Computed values

MGGAC predicts that ordered Sc$_{0.6}$Al$_{0.4}$N (space group I-4m2, #119) (in the unit cell of Sc$_3$Ga$_2$N$_5$) has an electron effective mass m* of 0.91 m0. PBEsol predicts that Pb2MgSn2Te5 (space group R-3m) has a theoretical minimum direct band gap of 0.344 eV. PBEsol gives AcCsTe$_2$ (space group P6$_3$/mmc, #194) a K$_0$ of 25 GPa. Measurements on unstrained ZrO2 (phase not stated) find a band gap of 5.8 eV (indirect). GW (G0W0@r²SCAN) predicts that orthorhombic-I ZrO2 (space group Pbca) (+4.5% shear strain between [010] and [001]) has a theoretical E$_g$ of 5.29 eV. HSE06 gives Cd5Sn3 (space group P4/mmm) an average volume per atom of 24.5 Å³/atom. PBEsol+DMFT predicts that AgNi$_2$Sb (space group P4/mmm, #123) has a largest persistent d-electron local moment in the paramagnet of 0.096 μ_B, a maximum short-time (τ = 0) d-shell moment of 0.948 μ_B and a ratio of the quasiparticle effective mass to the band mass of 1.421. MGGAC gives C15H10O2 (space group P-1) a theoretical E$_g$ of 2.16 eV. PBEsol gives AlGaNSb (space group Pmc2$_1$, #26) a DOS within ~0.4 eV of E$_F$ of 0.231 states/eV per atom. PBEsol gives GaFe$_3$Mg$_2$ (space group R-3m, #166) a formation energy from the elements of -0.02 eV per atom. r2SCAN gives FePdS2 (space group P-6m2) (at 4 GPa) a theoretical E$_g$ of 0.00 eV. PBEsol gives Co$_7$Mo$_2$Nb$_4$ (space group R3m, #160) (biaxially strained by +2.4% in the (0001) plane) an average volume per atom of 13.3 Å³/atom. LAK predicts that full-Heusler Ru$_2$TiSi (uniaxially strained by +1% along [110]) has a strain energy per atom of 1.499 meV/atom and a uniaxial stress (+ tensile, − compressive) of 3.530 GPa. r²SCAN0 predicts that MoWSn$_2$S$_8$ (space group P3m1, #156) (uniaxially strained by -0.5% along [1-100]) (remark: doubtful: the step to a band edge, which was taken from another method's bands, may not hold here) has a theoretical E$_g$ of 1.10 eV. r2SCAN gives Al3PAsSb (space group P3m1) a formation energy from the elements of -0.48 eV per atom. PBEsol predicts that Sc$_2$SbSe (space group R-3m, #166) (remark: without LO-TO splitting) has a highest optical phonon frequency at Γ of 244 1/cm. MACE-MPA-0 (machine-learned potential) predicts that AlCuNb (space group Imma, #74) (in the unit cell of ZrCuAl) has a G$_{Hill}$ of 56.62 GPa, a Young's modulus (Voigt–Reuss–Hill average) of 138.5 GPa, a Poisson's ratio (Voigt–Reuss–Hill average) of 0.223, a v$_L$ (polycrystal) of 5.047 km s⁻¹, a transverse elastic wave velocity in the polycrystal of 3.014 km s⁻¹ and a Debye temperature (elastic) of 391.8 K.